Task: estimate the ωB97M-V//r2SCAN+rVV10 result for the reaction O-H* + MoOF4 → O-MoOF3* + HF on amorphous HfO2 with 6.7 OH per nm² (1.19 nm² cell) (remark: r2SCAN+rVV10 missed its lab check on barriers; one patch of a glass that a learned potential made; the products lie above the transition state; the saddle covers only part of the step).
Answer: transition-state energy (relative to the separated reactants) -1.29 eV

Task: estimate the HSE06-D3(BJ)//r2SCAN+rVV10 result for the reaction [C8H17S]* + Mo(CO)6 → [C8H17S]Mo(CO)5* + CO at a full inhibitor layer of 1-octanethiol (bound by OctSH + OH* → C8H17S* + H2O; 4.5 per nm²), less one molecule per cell, on amorphous Al2O3 with 7.2×10¹⁴ OH/cm² (cell footprint 1.11 nm²) (remark: not checked against measurements; an unconfirmed saddle; one patch of a glass that a learned potential made; the slab has a lower form).
Answer: transition-state energy (relative to the separated reactants) 2.19 eV and activation barrier (from the adsorbed state) 2.70 eV

Q: What does rev-vdW-DF2 on r2SCAN+rVV10 geometries give for the reaction P=O + NH3 → P(NH2)-OH of one molecule with one P=O bond in P-doped amorphous SiO2 (PSG) with eight Si atoms for every P atom (simulation cell Si32P4O74) (lowest-lying among such bonds considered) (remark: barely checked against measurements; the glass is a bond-switching model; probably about 0.2 eV too low, to judge by coupled cluster on molecules)?
A: The transition-state energy (relative to the free gas and the empty glass) is 1.09 eV.

Q: What does rev-vdW-DF2//r2SCAN+rVV10 give for the reaction [C2H3O2]* + Ru(cymene)(chd) → [C2H3O2]Ru(cymene)* + chd (Ru(cymene)(chd) = (1,3-cyclohexadiene)(p-cymene)ruthenium) at a full inhibitor layer of acetic acid (bound by AcOH → C2H3O2* + ½ H2; 7.6 per nm²), less one molecule per cell, on Ru (0001), bare (cell footprint 1.57 nm²) (remark: not checked against measurements; a spectator ligand has slipped on or left its metal; an unconfirmed saddle)?
A: The transition-state energy (relative to the separated reactants) is 2.36 eV and the activation barrier (from the adsorbed state) is 2.84 eV.

Task: estimate the ωB97M-V//r2SCAN+rVV10 result for the reaction O-H* + HfCl4 → O-HfCl3* + HCl at a full inhibitor layer of (dimethylamino)trimethylsilane (bound by SiMe3(NMe2) + H* → SiC3H9* + C2H7N; 3.9 per nm²), less one molecule per cell, on amorphous Ta2O5 with 4.7×10¹⁴ OH/cm² (cell footprint 1.27 nm²) (remark: not checked against measurements; one patch of a glass that a learned potential made; the slab has a lower form).
Answer: transition-state energy (relative to the separated reactants) 0.06 eV, activation barrier (from the adsorbed state) 1.04 eV, shift of the transition-state energy by the inhibitor (inhibited less uninhibited surface, each at its best site) 1.44 eV, reaction energy (from the separated reactants to the adsorbed products) -0.05 eV and reaction energy (from the separated reactants to the separated products) -0.36 eV

Q: What does r2SCAN+rVV10 give for the reaction [C6H5N]H* + CoCp2 → [C6H5N]Co(C5H5)* + CpH (CoCp2 = bis(cyclopentadienyl)cobalt) at a full inhibitor layer of aniline (bound by aniline → C6H6N* + ½ H2; 2.0 per nm²) on Co (0001), bare (cell footprint 1.47 nm²) (remark: not checked against measurements; a spectator ligand has slipped on or left its metal)?
A: The transition-state energy (relative to the separated reactants) is 0.92 eV, the activation barrier (from the adsorbed state) is 1.65 eV and the reaction energy (from the separated reactants to the adsorbed products) is 0.33 eV.

Q: What does optB88-vdW//r2SCAN+rVV10 give for the reaction [CH3O]* + Ru(EtCp)2 → EtCp* + [CH3O]Ru(EtCp) (Ru(EtCp)2 = bis(ethylcyclopentadienyl)ruthenium) at a full inhibitor layer of trimethoxy(propyl)silane (bound by Si(nPr)(OMe)3 → SiC5H13O2* + CH3O*; 1.7 per nm²) on bare TiN(100) (1.78 nm² cell) (remark: not checked against measurements; from a constrained structure, not a true saddle)?
A: The transition-state energy (relative to the separated reactants) is 5.24 eV.

Task: estimate the rev-vdW-DF2 on r2SCAN+rVV10 geometries result for the reaction Si-CH3 + HF → Si-F + CH4 of one molecule with one Si-CH3 bond in carbon-doped oxide (SiCOH) with two CH3 for every three Si (amorphous Si27C18O45H54 model) (one site picked for a low-lying TS, d(Si–C) = 1.83 Å, attacked Si bound to 3 O + 1 C, leaving C to 3 H + 1 Si, ∠Si–C–X = 109°, 110°, 113°) (remark: barely checked against measurements; the glass is a bond-switching model; probably about 0.2 eV too low, to judge by coupled cluster on molecules).
Answer: transition-state energy (relative to the free gas and the empty glass) 1.35 eV and activation barrier (from the molecule's lowest state beside the bond) 1.68 eV

Q: What does r2SCAN+rVV10 give for the reaction Ru(EtCp)2 → C14H17Ru* + H* (by C-H scission; Ru(EtCp)2 = bis(ethylcyclopentadienyl)ruthenium) at a full inhibitor layer of acetic acid (bound by AcOH + OH* → C2H3O2* + H2O; 5.6 per nm²) on native copper oxide modeled as Cu2O(100) with 5.6 bridging OH nm⁻² (cell footprint 1.43 nm²) (remark: not checked against measurements; a higher saddle may lie on the way; other bonds change too)?
A: The transition-state energy (relative to the separated reactants) is 2.11 eV, the activation barrier (from the adsorbed state) is 2.75 eV and the shift of the transition-state energy by the inhibitor (inhibited less uninhibited surface, each at its best site) is 1.60 eV.

Task: estimate the r2SCAN+rVV10 result for the reaction BuPO3H2 → O2P(OH)Bu* + H* (by O-H scission; BuPO3H2 = butylphosphonic acid) on hydroxylated m-ZrO2(-111) slab carrying 4.5 bridging OH per nm² (cell footprint 1.33 nm²) (remark: this method missed its lab check on barriers; a lower path may exist).
Answer: transition-state energy (relative to the separated reactants) -2.47 eV

Q: What does r2SCAN+rVV10 give for the reaction [CH3O3S]* + HfCl4 → Cl* + [CH3O3S]HfCl3 at a full inhibitor layer of methanesulfonic acid (bound by MeSO3H + NH2* → CH3SO3* + NH3; 3.4 per nm²), less one molecule per cell, on amorphous Si3N4 surface with 4.3 NH2 nm⁻² and 4.3 NH nm⁻² (cell footprint 1.16 nm²) (remark: not checked against measurements; its edge-sharing tetrahedra may be unusually reactive; one patch of a glass that a learned potential made; the slab has a lower form)?
A: The transition-state energy (relative to the separated reactants) is 0.82 eV, the activation barrier (from the adsorbed state) is 2.01 eV, the reaction energy (from the separated reactants to the adsorbed products) is 0.38 eV and the reaction energy (from the separated reactants to the separated products) is 0.46 eV.

Task: estimate the optB88-vdW//r2SCAN+rVV10 result for the reaction MoCp2H2 → MoH(C5H5)2* + H* (MoCp2H2 = bis(cyclopentadienyl)dihydridomolybdenum) on bare C54 TiSi2(001) surface (cell footprint 1.57 nm²) (remark: r2SCAN+rVV10 missed its lab check on barriers; a higher saddle may lie on the way; the slab has a lower form).
Answer: transition-state energy (relative to the separated reactants) -1.77 eV

Q: What does rev-vdW-DF2//r2SCAN+rVV10 give for the reaction O-H* + MoCl5 → O-MoCl4* + HCl at a full inhibitor layer of (dimethylamino)trimethylsilane (bound by SiMe3(NMe2) + H* → SiC3H9* + C2H7N; 2.8 per nm²) on amorphous SiO2 with 4.1×10¹⁴ OH/cm² (cell footprint 1.45 nm²) (remark: not checked against measurements; an unconfirmed saddle; one patch of a glass that a learned potential made; the slab has a lower form)?
A: The transition-state energy (relative to the separated reactants) is 1.91 eV, the activation barrier (from the adsorbed state) is 2.42 eV and the shift of the transition-state energy by the inhibitor (inhibited less uninhibited surface, each at its best site) is 2.22 eV.

Task: estimate the ωB97M-V//r2SCAN+rVV10 result for the reaction CH3(g) + H* → CH4(g) (abstraction by a radical) at a surface N adatom on H-covered GaN(0001) with a 2×2 N-adatom reconstruction (cell cross-section 1.05 nm² parallel to the surface) (remark: r2SCAN+rVV10 missed its lab check on barriers; a higher saddle may lie on the way; the barrier may be largely the molecule's release from another site).
Answer: transition-state energy (relative to the separated reactants) 0.60 eV and reverse barrier (from the adsorbed products) 0.42 eV

Q: What does r2SCAN+rVV10 give for the reaction Hf(NMe2)4 → C8H23HfN4* + H* (by C-H scission; Hf(NMe2)4 = tetrakis(dimethylamido)hafnium) at a full inhibitor layer of iodoethane (bound by EtI → C2H5* + I*; 2.7 per nm²), less one molecule per cell, on Cu (111), bare (cell footprint 1.48 nm²) (remark: not checked against measurements; an unconfirmed saddle)?
A: The transition-state energy (relative to the separated reactants) is -0.42 eV and the activation barrier (from the adsorbed state) is 0.68 eV.

Task: estimate the r2SCAN+rVV10 result for the reaction SiH2(g) + Cl* → SiH2Cl* (insertion in a surface bond) at a surface Si atom on chlorine-covered silicon (110) surface (cell cross-section 1.25 nm² parallel to the surface) (remark: not checked against measurements; a structure isn't fully relaxed; includes the strain of a crowded layer).
Answer: transition-state energy (relative to the separated reactants) -0.05 eV

Task: estimate the r2SCAN on r2SCAN+rVV10 geometries result for the reaction Al-O + NH3 → Al-NH2 + H-O of one molecule with one Al-O bond in glassy HfAl2O5 (lowest-lying among such bonds considered) (remark: barely checked against measurements; a learned potential made the glass; probably about 0.2 eV too low, to judge by coupled cluster on molecules; the search is unsure in glasses with a metal; includes a lasting rearrangement of the glass).
Answer: transition-state energy (relative to the free gas and the empty glass) 0.89 eV

Task: estimate the RPBE//r2SCAN+rVV10 result for the reaction O-H* + SiH2Cl2 → O-SiH2Cl* + HCl (first ligand exchange) on hydroxylated wurtzite ZnO(0001), with 5.6 bridging OH per nm² (1.08 nm² cell) (remark: r2SCAN+rVV10 missed its lab check on barriers; the polar slab has an unscreened field; the products lie above the transition state; the saddle covers only part of the step).
Answer: transition-state energy (relative to the separated reactants) -0.11 eV

Q: What does rev-vdW-DF2 on r2SCAN+rVV10 geometries give for the reaction Si-C + HF → Si-F + H-C of one molecule with one Si-C bond in hydrogen-free silicon oxycarbide glass with 9 atomic percent carbon (simulated as Si42C10O64) (lowest-lying among such bonds considered) (remark: barely checked against measurements; the glass is a bond-switching model; probably about 0.2 eV too low, to judge by coupled cluster on molecules)?
A: The transition-state energy (relative to the free gas and the empty glass) is 0.82 eV.

Q: What does optB88-vdW//r2SCAN+rVV10 give for the reaction [C2H3O2]* + AlMe2(OiPr) → Me* + [C2H3O2]AlMe(OiPr)* (AlMe2(OiPr) = isopropoxodimethylaluminium) at a full inhibitor layer of acetic acid (bound by AcOH → C2H3O2* + ½ H2; 7.4 per nm²) on bare W(110) (1.48 nm² cell) (remark: not checked against measurements; a higher saddle may lie on the way; from a constrained structure, not a true saddle)?
A: The transition-state energy (relative to the separated reactants) is 0.55 eV and the activation barrier (from the adsorbed state) is 2.04 eV.

Task: estimate the optB88-vdW//r2SCAN+rVV10 result for the reaction Mo(NtBu)2(NMe2)2 → Mo(NtBu)(NMe2)2* + NtBu* (Mo(NtBu)2(NMe2)2 = bis(tert-butylimido)bis(dimethylamido)molybdenum) at a full inhibitor layer of butylphosphonic acid (bound by BuPO3H2 → PC4H10O3* + ½ H2; 5.9 per nm²) on Mo (110), bare (cell footprint 1.54 nm²) (remark: not checked against measurements; a structure isn't fully relaxed; a surface atom is drawn up, over an unknown barrier; from a constrained structure, not a true saddle; its electronic state is in doubt).
Answer: transition-state energy (relative to the separated reactants) 6.76 eV, activation barrier (from the adsorbed state) 7.60 eV and shift of the transition-state energy by the inhibitor (inhibited less uninhibited surface, each at its best site) 10.98 eV

Q: What does PBE0-D3(BJ) on r2SCAN+rVV10 geometries give for the reaction Si-O + HCl → Si-Cl + H-O of one molecule with one Si-O bond in a-SiO2 with OH:Si = 1:6 (Si36O75H6 cell) (a single 1.61 Å bond, picked for its low product energy, between the attacked Si (bound to 4 O) and the leaving O (bound to 2 Si, bond angle 141°)) (remark: barely checked against measurements; the glass is a bond-switching model; probably about 0.2 eV too low, to judge by coupled cluster on molecules)?
A: The transition-state energy (relative to the free gas and the empty glass) is 1.12 eV and the activation barrier (from the molecule's lowest state beside the bond) is 1.32 eV.

Task: estimate the r2SCAN+rVV10 result for the reaction Ru(tmm)(CO)3 → Ru(tmm)(CO)2* + CO (Ru(tmm)(CO)3 = tricarbonyl(trimethylenemethane)ruthenium) at a full inhibitor layer of trimethoxy(propyl)silane (bound by Si(nPr)(OMe)3 + H* → SiC5H13O2* + CH4O; 2.0 per nm²) on amorphous TiO2 with 4.1×10¹⁴ OH/cm² (cell footprint 1.46 nm²) (remark: not checked against measurements; one patch of a glass that a learned potential made).
Answer: transition-state energy (relative to the separated reactants) 1.29 eV, activation barrier (from the adsorbed state) 1.95 eV, shift of the transition-state energy by the inhibitor (inhibited less uninhibited surface, each at its best site) 0.31 eV, reaction energy (from the separated reactants to the adsorbed products) 0.76 eV and reaction energy (from the separated reactants to the separated products) 1.03 eV

Q: What does r2SCAN on r2SCAN+rVV10 geometries give for the reaction Si-O + H2O → Si-OH + H-O of one molecule with one Si-O bond in non-crystalline SiOₓ of composition x = 1.75 (Si40O70 cell) (mean from a sample of 3 typical bonds) (remark: barely checked against measurements; the glass is a bond-switching model; probably about 0.2 eV too low, to judge by coupled cluster on molecules; a higher saddle may lie on the way; at some sites a higher saddle may lie on the way)?
A: The transition-state energy (relative to the free gas and the empty glass) is 1.49 eV and the activation barrier (from the molecule's lowest state beside the bond) is 1.82 eV.